PBEsol run on Cu (Fm-3m), palladium impurity atom on the (111) facet, unreconstructed, with the B step (close-packed, with a triangular microfacet), on the vicinal (332) surface with terraces 11.7 Å wide, one Pd per 7.6 Å of step, with Pd as an adatom on the terrace, in an hcp hollow finished: vertical distance above the unrelaxed terrace plane = 1.86 Å, closest Pd-Cu contact = 2.43 Å
PBEsol run on Al (Fm-3m), solute Si on the (111) surface, unreconstructed, with the B step (close-packed, with a triangular microfacet), on the vicinal (332) surface with terraces 13.1 Å wide, one Si per 8.5 Å of step, with Si as an adatom on the terrace, in an hcp hollow finished: vertical distance above the unrelaxed terrace plane = 1.77 Å, closest Si-Al contact = 2.47 Å